Simulation summary

tetragonal AlGaAs2 (100) [zincblende (110)]/orthorhombic CsS (011) junction
functional: r²SCAN+rVV10 with HSE06 band edges
valence-band offset (AlGaAs2 minus CsS): 0.232 eV
conduction-band offset (AlGaAs2 minus CsS): -0.721 eV

trigonal SnS2 (0001)/hexagonal ZnS (10-10) [4H polytype] junction
functional: r²SCAN+rVV10 with HSE06 band edges
valence-band offset (SnS2 minus ZnS): -0.984 eV
conduction-band offset (SnS2 minus ZnS): -2.14 eV

hexagonal MoS2 (0001)/monoclinic ScAl3N4 (010) [wurtzite (11-20)] junction
functional: r²SCAN+rVV10 with HSE06 band edges
valence-band offset (MoS2 minus ScAl3N4): 0.562 eV
conduction-band offset (MoS2 minus ScAl3N4): -3.03 eV

hexagonal ZnO (10-10)/orthorhombic CdP2 (010) junction, fit 4
functional: r²SCAN+rVV10 with HSE06 band edges
valence-band offset (ZnO minus CdP2): -2.46 eV
conduction-band offset (ZnO minus CdP2): -2.06 eV

rhombohedral Cs2O (0001)/TiO2 (100) [P42/mnm] junction
functional: r²SCAN+rVV10 with HSE06 band edges
valence-band offset (Cs2O minus TiO2): 2.54 eV
conduction-band offset (Cs2O minus TiO2): 1.43 eV

R-3m CaCN2(11-20) on P4mm BaTiO3(110)
functional: r²SCAN+rVV10 with HSE06 band edges
valence-band offset (CaCN2 minus BaTiO3): 1.09 eV
conduction-band offset (CaCN2 minus BaTiO3): 2.66 eV

R-3m Ge4As2Te7(0001) on Cmcm MgTi2O5(001)
functional: r²SCAN+rVV10 with HSE06 band edges
valence-band offset (Ge4As2Te7 minus MgTi2O5): 1.76 eV
conduction-band offset (Ge4As2Te7 minus MgTi2O5): -2.53 eV

R-3m SrNiF6(10-10) on P42/mnm SnO2(110)
functional: r²SCAN+rVV10 with HSE06 band edges
valence-band offset (SrNiF6 minus SnO2): -2.36 eV
conduction-band offset (SrNiF6 minus SnO2): -1.38 eV

orthorhombic PbBr2 (001)/trigonal SiO2 (10-10) junction
functional: r²SCAN+rVV10 with HSE06 band edges
valence-band offset (PbBr2 minus SiO2): 1.75 eV
conduction-band offset (PbBr2 minus SiO2): -2.60 eV

P63/mmc K3Bi(0001) on P-3m1 Ge2As2Te5(0001)
functional: r²SCAN+rVV10 with HSE06 band edges
valence-band offset (K3Bi minus Ge2As2Te5): 0.399 eV
conduction-band offset (K3Bi minus Ge2As2Te5): 0.117 eV

I4/mmm Ca4Sb2O(001) on Fm-3m TmN(100)
functional: r²SCAN+rVV10 with HSE06 band edges
remark: 4f levels left out
valence-band offset (Ca4Sb2O minus TmN): 0.586 eV
conduction-band offset (Ca4Sb2O minus TmN): 1.01 eV

tetragonal FeGa3 (111)/hexagonal WSe2 (0001) junction
functional: r²SCAN+rVV10 with HSE06 band edges
valence-band offset (FeGa3 minus WSe2): 0.331 eV
conduction-band offset (FeGa3 minus WSe2): -0.164 eV

orthorhombic Cu2ZnSiS4 (110)/tetragonal HfSiO4 (110) junction
functional: r²SCAN+rVV10 with HSE06 band edges
valence-band offset (Cu2ZnSiS4 minus HfSiO4): 4.07 eV
conduction-band offset (Cu2ZnSiS4 minus HfSiO4): -0.517 eV

R-3m Ge4As2Te7(0001) on F-43m InP(111)B
functional: r²SCAN+rVV10 with HSE06 band edges
valence-band offset (Ge4As2Te7 minus InP): 0.221 eV

I-42d CuAlSe2(103) on P-3m1 SrMg2As2(10-11)
functional: r²SCAN+rVV10 with HSE06 band edges
valence-band offset (CuAlSe2 minus SrMg2As2): -1.41 eV
conduction-band offset (CuAlSe2 minus SrMg2As2): -0.961 eV

tetragonal LaSF (001)/hexagonal LaBr3 (10-11) junction
functional: r²SCAN+rVV10 with HSE06 band edges
valence-band offset (LaSF minus LaBr3): 0.367 eV
conduction-band offset (LaSF minus LaBr3): -1.68 eV

Fm-3m Xe(111) on P-3m1 SrMg2As2(0001), fit 3
functional: r²SCAN+rVV10 with HSE06 band edges
valence-band offset (Xe minus SrMg2As2): -4.16 eV
conduction-band offset (Xe minus SrMg2As2): 0.955 eV

Cmc21 ZrGeTe4(010) on Pnma CaTiO3(001)
functional: r²SCAN+rVV10 with HSE06 band edges
valence-band offset (ZrGeTe4 minus CaTiO3): 2.49 eV
conduction-band offset (ZrGeTe4 minus CaTiO3): -0.796 eV

rhombohedral AgScO2 (11-20)/hexagonal ZnO (10-10) junction, fit 3
functional: r²SCAN+rVV10 with HSE06 band edges
valence-band offset (AgScO2 minus ZnO): 0.271 eV
conduction-band offset (AgScO2 minus ZnO): 1.27 eV

rhombohedral CrI3 (0001)/trigonal Nd2O3 (0001) junction
functional: r²SCAN+rVV10 with HSE06 band edges
remark: 4f levels left out
valence-band offset (CrI3 minus Nd2O3): 0.493 eV
conduction-band offset (CrI3 minus Nd2O3): -3.30 eV

rhombohedral La4Ti3O12 (01-12)/TiO2 (101) [P42/mnm] junction
functional: r²SCAN+rVV10 with HSE06 band edges
valence-band offset (La4Ti3O12 minus TiO2): -0.525 eV
conduction-band offset (La4Ti3O12 minus TiO2): 0.596 eV

cubic RbH (100)/cubic RbCl (100) junction
functional: r²SCAN+rVV10 with HSE06 band edges
valence-band offset (RbH minus RbCl): 3.11 eV
conduction-band offset (RbH minus RbCl): 0.719 eV

F-43m CdS(111)A on R-3c Ga2O3(0001)
functional: r²SCAN+rVV10 with HSE06 band edges
valence-band offset (CdS minus Ga2O3): 1.16 eV
conduction-band offset (CdS minus Ga2O3): -1.36 eV

Amm2 BaTiO3(100) on P63/mmc CaIn2P2(0001), fit 2
functional: r²SCAN+rVV10 with HSE06 band edges
valence-band offset (BaTiO3 minus CaIn2P2): -3.35 eV
conduction-band offset (BaTiO3 minus CaIn2P2): -0.979 eV

cubic Ba2MgWO6 (100)/cubic ZnSe (100) junction, fit 2
functional: r²SCAN+rVV10 with HSE06 band edges
valence-band offset (Ba2MgWO6 minus ZnSe): -1.69 eV
conduction-band offset (Ba2MgWO6 minus ZnSe): 0.256 eV

rhombohedral Bi2Te3 (0001)/hexagonal LaSeF (0001) junction
functional: r²SCAN+rVV10 with HSE06 band edges
valence-band offset (Bi2Te3 minus LaSeF): -0.746 eV
conduction-band offset (Bi2Te3 minus LaSeF): -2.93 eV

R-3m MgAl2Se4(0001) on P-4m2 AlInP2(100) [zincblende (110)]
functional: r²SCAN+rVV10 with HSE06 band edges
valence-band offset (MgAl2Se4 minus AlInP2): 0.129 eV
conduction-band offset (MgAl2Se4 minus AlInP2): -0.0990 eV

cubic RbCaF3 (110)/tetragonal CuInSe2 (101) junction
functional: r²SCAN+rVV10 with HSE06 band edges
valence-band offset (RbCaF3 minus CuInSe2): -5.19 eV
conduction-band offset (RbCaF3 minus CuInSe2): 2.79 eV

orthorhombic Zr3N4 (101)/rhombohedral NaHF2 (01-12) junction
functional: r²SCAN+rVV10 with HSE06 band edges
valence-band offset (Zr3N4 minus NaHF2): 6.41 eV
conduction-band offset (Zr3N4 minus NaHF2): -1.05 eV

monoclinic Ta2O5 (100)/HfO2 (210) [Pca21] junction
functional: r²SCAN+rVV10 with HSE06 band edges
valence-band offset (Ta2O5 minus HfO2): -0.300 eV
conduction-band offset (Ta2O5 minus HfO2): -1.65 eV

rhombohedral AlF3 (10-14)/cubic Ge (110) junction
functional: r²SCAN+rVV10 with HSE06 band edges
valence-band offset (AlF3 minus Ge): -7.62 eV
conduction-band offset (AlF3 minus Ge): 2.45 eV

orthorhombic Ca2Si (011)/cubic Na2Te (110) junction
functional: r²SCAN+rVV10 with HSE06 band edges
valence-band offset (Ca2Si minus Na2Te): 2.57 eV
conduction-band offset (Ca2Si minus Na2Te): 0.530 eV